crystal & symmetry & system & functional & remark & result \\
\hline
Mg$_{2}$La$_{2}$Pd & I4/mmm & - & PET-MAD-S 1.6 (machine-learned potential) & - & minimum optical phonon frequency ω$_{min}$ at the Γ point (imaginary modes negative) 37.32 1/cm \\
Zr4TiNb3Ge4 & I-42m & - & DFT-PBEsol & - & minimum optical phonon frequency ω$_{min}$ at the Γ point (imaginary modes negative) 94.61 1/cm \\
YMoGe & P4/nmm & - & DFT-HSE06 & doubtful & minimum optical phonon frequency ω$_{min}$ at the Γ point (imaginary modes negative) 107.8 1/cm \\
Sc3Te2Se & P-3m1 & -4.5% uniaxial strain along [0001], other dimensions held & MACE-MPA-0 (machine-learned potential) & - & minimum optical phonon frequency ω$_{min}$ at the Γ point (imaginary modes negative) 92.42 1/cm \\
β-nickel monoaluminide & - & [110] axis strained uniaxially by -1% & DFT (LDA) & - & minimum optical phonon frequency ω$_{min}$ at the Γ point (imaginary modes negative) 304.4 1/cm \\
HfRhNiCu & Pmmm & - & WC & - & minimum optical phonon frequency ω$_{min}$ at the Γ point (imaginary modes negative) 130.8 1/cm \\
In$_{4}$GaP$_{5}$ & R3m & - & GFN1-xTB (tight binding) & - & minimum optical phonon frequency ω$_{min}$ at the Γ point (imaginary modes negative) 35.55 1/cm \\
D1a WNi$_{4}$ & - & uniaxially strained by +2% along [100], zero transverse strain & CHGNet 0.3.0 (machine-learned potential) & - & minimum optical phonon frequency ω$_{min}$ at the Γ point (imaginary modes negative) 111.6 1/cm \\
wurtzite zinc telluride & - & biaxially strained by +2% in the (11-20) plane & DFT-PBEsol & - & minimum optical phonon frequency ω$_{min}$ at the Γ point (imaginary modes negative) 41.59 1/cm \\
Sc2ZrIn & Pmm2 & - & PET-OMat-S (machine-learned potential) & - & minimum optical phonon frequency ω$_{min}$ at the Γ point (imaginary modes negative) 86.34 1/cm \\
SrMg$_{2}$InSn & I4mm & applied [110]–[001] shear of +3.6% & DFT-r2SCAN & - & minimum optical phonon frequency ω$_{min}$ at the Γ point (imaginary modes negative) 72.98 1/cm \\
BaMgAl$_{3}$ & I-4m2 & [100] axis strained uniaxially by +2% & DFT-r2SCAN & - & minimum optical phonon frequency ω$_{min}$ at the Γ point (imaginary modes negative) 108.3 1/cm \\
CdZn4O5 & R3m & +2% biaxial strain in the (0001) plane & DFT-r2SCAN & - & minimum optical phonon frequency ω$_{min}$ at the Γ point (imaginary modes negative) 39.21 1/cm \\
In2Ga5As7 & I-4m2 & - & PET-OMAD-S (machine-learned potential) & - & minimum optical phonon frequency ω$_{min}$ at the Γ point (imaginary modes negative) 38.18 1/cm; average κ$_{L}$ at 300 K 13.36 W/mK; κ$_{L}$ perpendicular to c at 300 K 15.67 W/mK; isotropic average of the lattice thermal conductivity tensor at 300 K in the absence of isotopic disorder 13.45 W/mK \\
stannite Cu2CdSnS4 & I-42m & +2.4% uniaxial strain along [001], other dimensions held & DFT-r2SCAN & - & minimum optical phonon frequency ω$_{min}$ at the Γ point (imaginary modes negative) 63.21 1/cm \\
MgCd$_{4}$Hg$_{3}$Se$_{8}$ & P3m1 & - & PET-MAD-S 1.6+D3(BJ) (machine-learned potential) & - & minimum optical phonon frequency ω$_{min}$ at the Γ point (imaginary modes negative) 15.06 1/cm; average κ$_{L}$ at 300 K 1.011 W/mK; κ$_{L}$ perpendicular to c at 300 K 1.192 W/mK; phonon thermal conductivity along the c-axis at 300 K 0.650 W/mK; isotropic average of the lattice thermal conductivity tensor at 300 K in the absence of isotopic disorder 1.021 W/mK \\